We ran RPBE ΔSCF on r2SCAN+rVV10 geometries on a surface Ti atom (bonded to 5 N, and to C of the adsorbate; level with the adsorbate-free surface's top heavy atom) beside the adsorbed product of the step Ru(dmbd)(CO)3 → Ru(dmbd)(CO)2* + CO* (dmbd = 2,3-dimethylbutadiene) on TiN(100) (clean surface) (adsorbate coverage of 0.86 per nm²) (remark: its lab check passed, but had no case like this; its calibration, in a metal, may not carry over; the product may have lower forms) and found that its E_B(Ti 2p3/2) (E_F = 0, calibrated to one experimental line) is 454.72 eV.
When a Ti atom (bonded to 3 N at 2.08 to 2.11 Å; in the electrode's outer plane) in a stack of TiN(111)/m-HfO2(001)/TiN(111) stack is calculated with PBEsol ΔSCF on r2SCAN geometries (remark: atoms' shifts narrowly missed their lab check; one small model of the interface), the E_B(Ti 2p3/2) relative to E_F, calibrated to one measured peak is 455.05 eV, the Ti 2p CLS vs. mean BE inside the electrode is -0.59 eV, the Ti 2p core-level shift in the initial-state approximation, referenced to the mean line inside the electrode is -0.48 eV and the final-state contribution to the Ti 2p core-level shift relative to the mean line inside the electrode is -0.11 eV.
We ran r2SCAN ΔSCF on r2SCAN+rVV10 geometries on a surface Ti atom (bonded to 7 Si, and to F of the adsorbate; level with the adsorbate-free surface's top heavy atom; one of 2 alike) beside reacted octafluorocyclobutane (split into F (on Ti), C4F5 (on Ti) and 2 × F (on Si and Ti)) on bare C54-TiSi2(001) (coverage 0.64 per nm²) (remark: its lab check passed, but had no case like this; the thin slab distorts; the surface is metastable, as it has a lower form; its calibration, in a metal, may not carry over; other products may be lower) and found that its E_B(Ti 2p3/2) (E_F = 0, calibrated to one experimental line) is 454.06 eV.
We ran PBEsol ΔSCF on r2SCAN+rVV10 geometries on a surface Ti atom (bonded to F and 5 O; 1.8 Å below the surface's top heavy atom; one of 6 alike) of fluorinated rutile TiO2(110), with 5.2 terminal F and 5.2 bridging F per nm² (remark: its lab check passed, but had no case like this; one of several forms of this termination; the surface is metastable, as it has a lower form; its calibration, in a metal, may not carry over; less sure for a transition metal in a compound) and found that its Ti 2p3/2 core ionization energy (vacuum-level reference, calibrated using one measured peak) is 464.83 eV.